formula  symmetry  case  theory  defect's donor level by DD-RSH-CAM, below the conduction-band bottom [eV]  defect's acceptor level by DD-RSH-CAM, above the valence-band top [eV]  defect's deepest level by DD-RSH-CAM, from the nearer band edge [eV]
orthorhombic BrCdCl  #33  H(i)  the study of a defect in DD-RSH-CAM (on r2SCAN+rVV10's structures)  0.33  4.15  0.33